RbCrVF6 in Imma
functional: DFT (r2SCAN)
magnetic moment: 0.67 μ_B/atom

Br2 C1 La2 in P-3m1
functional: r2SCAN+rVV10
magnetic moment: 0.00 μ_B/atom

Cs2AuInCl6 in I4/mmm
functional: r2SCAN+rVV10
magnetic moment: 0.00 μ_B/atom

DyRh4Pb in P63mc
functional: DFT (r2SCAN)
remark: 4f moments left out
magnetic moment: 0.00 μ_B/atom

Mg2 Pt3 Se6 Tl2 in R-3m
functional: r2SCAN+rVV10
magnetic moment: 0.00 μ_B/atom

spinel manganese chromite
functional: r2SCAN+rVV10
magnetic moment: 0.14 μ_B/atom
experiment: saturation moment per atom = 0.166 μB (spinel, 0 K)

ordered ZrSb0.5As0.5 in R3m
functional: DFT (r2SCAN)
magnetic moment: 0.00 μ_B/atom

Mn1 Ni2 Pd1 in P4/mmm
functional: r2SCAN+rVV10
magnetic moment: 1.36 μ_B/atom

Sb3 Sr5 in P6_3/mcm
functional: DFT (PBE)
magnetic moment: 0.11 μ_B/atom

Fe1 O2 Pd1 in R-3m
functional: r2SCAN+U
magnetic moment: 0.00 μ_B/atom

Be7 F18 K3 Li1 in P-1
functional: DFT (r2SCAN)
magnetic moment: 0.00 μ_B/atom

Rb2Li2Lu2O5 in P3m1
functional: r2SCANh
magnetic moment: 0.00 μ_B/atom

zirconium nitride chloride in P2_13
functional: r2SCAN+rVV10
magnetic moment: 0.00 μ_B/atom

Mn4 S8 Ta1 in R-3m
functional: DFT (PBEsol)
magnetic moment: 0.08 μ_B/atom

Ga1 Si1 V6 in Pm-3
functional: DFT (PBE)
magnetic moment: 0.13 μ_B/atom

CaPtAu4 in P63mc
functional: DFT (r2SCAN)
magnetic moment: 0.00 μ_B/atom

Co1 Cs1 O3 in P6_3/mmc
functional: DFT (r2SCAN)
magnetic moment: 0.40 μ_B/atom

MnMoTeBr3 in Cmc21
functional: r2SCAN+U+rVV10
magnetic moment: 0.00 μ_B/atom

Pt1 Si2 Tm6 in P-62m
functional: DFT (r2SCAN)
remark: 4f moments left out
magnetic moment: 0.28 μ_B/atom

ordered Cs0.75Li0.25Pb in P-4m2
functional: DFT (PBE)
magnetic moment: 0.00 μ_B/atom

chromium(II) fluoride in P2_1/c
functional: PBE0
magnetic moment: 0.00 μ_B/atom

Hf2 K1 La1 S6 in C2/m
functional: DFT (r2SCAN)
magnetic moment: 0.00 μ_B/atom

Ba1 Pb5 Pd3 in P6/mmm
functional: DFT (r2SCAN)
magnetic moment: 0.00 μ_B/atom

In2AlClF4 in P4/mmm
functional: r2SCAN+rVV10
magnetic moment: 0.00 μ_B/atom